DFT results

orthorhombic SiS2 [No. 33], +1.5% equibiaxial strain in (001) / HSE06 hybrid DFT / largest S–ligand distance in the first coordination shell: 2.151 Å / lattice strain Δd/d0 of the (001) planes: -0.280 %
rhombohedral In3Al2N4Sb [No. 160] / r2SCAN meta-GGA / atomic volume: 16.5 Å³ per atom
orthorhombic YCoAl2 [No. 63], constrained to the YCoIn2 lattice / SG4 / DOS near EF (about ±0.2 eV): 0.680 states/eV per atom
tetragonal Cs2KRbS2 [No. 115] / DFT-LDA / calculated band gap: 1.94 eV
BaMn2Sb2 [I4/mmm], +2% uniaxial strain along [100] / vdW-DF-C09 (remark: not the ground state) / total magnetic moment per atom: 1.44 μB/atom
CsBiTe2 [R3m] / GGA-PBEsol / B0: 27 GPa
tetragonal CsNaHgSe2 [No. 119] / HSE06 hybrid DFT / atomic volume: 31.3 Å³ per atom
monoclinic InGaSe2 [No. 9] / GGA-PBEsol / heat of formation: -0.43 eV atom⁻¹